crystal	space group	case	theory	remark	result
Sr2GaSiP	P21/m	Si vacancy, in the growth that favours it most	r2SCAN+rVV10 with HSE06 band edges	further charges may be stable	E$_f$(q = +4, E$_F$ = E$_{VBM}$) 2.08 eV; E$_f$(q = +3, E$_F$ = E$_{VBM}$) 1.52 eV; E$_f$(q = +2, E$_F$ = E$_{VBM}$) 1.14 eV; E$_f$(q = +1, E$_F$ = E$_{VBM}$) 1.53 eV; E$_f$(q = 0, E$_F$ = E$_{VBM}$) 1.96 eV
PrHo$_3$S$_6$	P2$_1$/m	vacancy on the holmium sublattice (VHo), site 2e at 0.44 0.25 0.33, in the growth that favours it most	r2SCAN with HSE06 band edges	further charges may be stable	E$_f$(q = +3, E$_F$ = E$_{VBM}$) 1.78 eV; E$_f$(q = +2, E$_F$ = E$_{VBM}$) 1.66 eV; E$_f$(q = +1, E$_F$ = E$_{VBM}$) 1.69 eV; E$_f$(q = -1, E$_F$ = E$_{VBM}$) 3.18 eV; E$_f$(q = -3, E$_F$ = E$_{VBM}$) 5.23 eV
Sr$_2$Zn$_2$As$_3$	C2/m	tin replacing arsenic (SnAs), site 4i at 0.43 0 0.38, in the growth that favours it most	r2SCAN with HSE06 band edges	-	E$_f$(q = +1, E$_F$ = E$_{VBM}$) 1.26 eV; E$_f$(q = 0, E$_F$ = E$_{VBM}$) 1.41 eV; E$_f$(q = -1, E$_F$ = E$_{VBM}$) 1.94 eV
AgGaTeSe	Cc	vacancy on the silver sublattice (VAg), in the growth that favours it most	r2SCAN+rVV10 with HSE06 band edges	-	E$_f$(q = 0, E$_F$ = E$_{VBM}$) 0.66 eV; E$_f$(q = -1, E$_F$ = E$_{VBM}$) 0.69 eV